Calculated properties

diamond cubic Si [Fd-3m], Al on Si's site next to interstitial Fe, charge +1, spin 2, about Cs symmetry, nucleus: Si with 4 Si at 2.34 to 2.41 Å and 1 Fe at 2.47 Å, 2.47 Å from the atom with the most spin, mean of 2 alike / HSE (remark: the isotropic part lacks core polarization) / ²⁹Si Fermi contact term: 3.20 MHz / silicon-29 dipolar hyperfine coupling constant (A∥ − A_iso)/2: 1.00 MHz